formula & case & functional & remark & result \\
\hline
amorphous form of Ga$_2$O$_3$ & O atom (bonded to 3 Ga; 3.05 Å from the defect) at interstitial H (charge -1; as H on metal; nearest metals Ga at 1.5 Å, Ga at 2.9 Å, Ga at 2.9 Å, Ga at 3.0 Å and Ga at 3.3 Å) & LAK on r2SCAN geometries & such values missed their lab check; a learned potential made the glass; usually not the lowest form at this charge & quadrupole coupling C_Q of ¹⁷O 5.60 MHz \\
O-doped ferromagnetic Ni(100) (one Ni site substituted, 1.7 Å below the surface) & off-site relaxation of O & rev-vdW-DF2 & this method missed its lab check on pure metals & substitution energy (O taken from gaseous H2O minus H2, Ni returned to ferromagnetic solid Ni) 0.54 eV; segregation energy (from the like site 5.2 Å deep, negative if this site is favored) -2.40 eV \\